DFT results

CaCo2Si2N (I4/mmm), (100) surface, 5.5 Å film
functional: r2SCAN meta-GGA
surface energy γ: 2.04 J/m²

ScV2(110) (I4/mmm), 11.2 Å thick
functional: MS-PBEl
remark: doubtful: it includes the strain energy of another functional's geometry
surface energy γ: 2.05 J/m²

HfSeHBr (R3m)
functional: MACE-MPA-0+D3(BJ) (machine-learned potential)
remark: without LO-TO splitting
highest-frequency Γ mode without LO–TO splitting: 1102 cm⁻¹

ZrMoSi(100) (Pnma), 10.4 Å thick
functional: r2SCAN meta-GGA
work function: 3.03 eV

SiSn (Fmmm)
functional: r2SCAN meta-GGA
cell length a: 4.170 Å
unit-cell parameter b: 9.961 Å
lattice constant c: 10.98 Å

SnPt3Se8 (P-3m1), P substituting for Se (site 1 of 4), 1 in 32
functional: vdW-DF2
mean density of states in a window of roughly ±0.4 eV centred on EF: 0.180 states/eV per atom

titanium trisulfide (Cmcm)
functional: HSE06+D3
cell length a: 4.942 Å
unit-cell parameter b: 17.93 Å
lattice constant c: 3.379 Å
theoretical density: 3.196 g/cc
average nearest-neighbor distance: 2.227 Å
average layer spacing d_avg: 8.963 Å
observed: TiS3 (P21/m): density 3.25 g/cm³ (x-ray)

CsYSnCl6 (P312), substitutional Se impurity at the Cl site, 16.7% Se-doped
functional: LAK
total magnetic moment per cell: 1 μB
largest local magnetic moment (spin contribution): 0.348 μB

Y4SbBi3 (P2/c), neutral Bi vacancy (site 1 of 3), 32-atom cell
functional: r2SCAN+D3(BJ)-ATM
remark: doubtful: the average over energy may be far from the value at the Fermi level itself, and can even change the other way
mean density of states in a window of roughly ±0.4 eV centred on EF: 0.212 states/eV per atom

TaW4 (I4/m)
functional: WC
mean density of states in a window of roughly ±0.4 eV centred on EF: 0.390 states/eV per atom

titanium (C2/m)
functional: r2SCAN meta-GGA
mean density of states in a window of roughly ±0.4 eV centred on EF: 1.262 states/eV per atom

CoPt5(010) (Cmmm), 5.8 Å thick
functional: MACE-MPA-0 (machine-learned potential)
surface energy γ: 1.78 J/m²